First-principles data

Task: estimate the r2SCAN+rVV10 with HSE06 band edges result for a monoclinic SrBi2O4(100)/cubic AlP(110) heterostructure.
Answer: valence band discontinuity ΔEv (positive if higher in SrBi2O4) -1.35 eV and conduction band discontinuity ΔEc (positive if higher in SrBi2O4) -0.0794 eV

Task: estimate the r2SCAN+rVV10 with HSE06 band edges result for a tetragonal MgF2(110)/orthorhombic Ca3SiO(001) heterostructure.
Answer: valence band discontinuity ΔEv (positive if higher in MgF2) -8.18 eV and conduction band discontinuity ΔEc (positive if higher in MgF2) 0.898 eV

Task: estimate the HSE06+SOC result for the GaAs1−xSbx (x = 0.9375)–InxGa1−xAs (x = 0.5) heterointerface, coherently strained to (110)-oriented InP.
Answer: conduction band discontinuity ΔEc (positive if higher in In0.5Ga0.5As) -0.629 eV, valence band discontinuity ΔEv (positive if higher in GaAs0.0625Sb0.9375) 0.845 eV, calculated band gap Eg of GaAs0.0625Sb0.9375 0.428 eV and calculated band gap Eg of In0.5Ga0.5As 0.644 eV

Task: estimate the r2SCAN+rVV10 with HSE06 band edges result for orthorhombic Y4C5(110)/orthorhombic CaSO4(010) (remark: this method failed a lab check: a barrier's change between two metals on one substrate).
Answer: electron barrier height 2.54 eV and hole barrier height 5.67 eV

Task: estimate the r2SCAN+rVV10 result for F-43m CdSe(110) on P42/nmc HgI2(001), fit 2.
Answer: ideal work of separation 0.155 J/m^2, smallest cross-interface atomic separation 3.69 Å and interfacial dipole energy 0.0839 eV

Q: What does r2SCAN+rVV10 with HSE06 band edges give for fcc Ag(110)/cubic MgAl2O4(110) (remark: this method failed a lab check: a barrier's change between two metals on one substrate)?
A: The electron barrier height is 3.14 eV and the hole barrier height is 4.13 eV.

Task: estimate the HSE06+SOC result for the In0.4375Ga0.5625As0.4375Sb0.5625–In0.1875Al0.6875Ga0.125As0.125Sb0.875 heterointerface, coherently strained to (001)-oriented InAs.
Answer: conduction band discontinuity ΔEc (positive if higher in In0.1875Al0.6875Ga0.125As0.125Sb0.875) 0.922 eV, valence band discontinuity ΔEv (positive if higher in In0.4375Ga0.5625As0.4375Sb0.5625) 0.113 eV, calculated band gap Eg of In0.4375Ga0.5625As0.4375Sb0.5625 0.307 eV and calculated band gap Eg of In0.1875Al0.6875Ga0.125As0.125Sb0.875 1.34 eV

Q: What does r2SCAN+rVV10 give for monoclinic Ta2O5(100)/ilmenite-type CaSnO3(0001)?
A: The ideal work of separation is 0.795 J/m^2, the smallest cross-interface atomic separation is 2.25 Å and the interfacial dipole energy is 2.83 eV.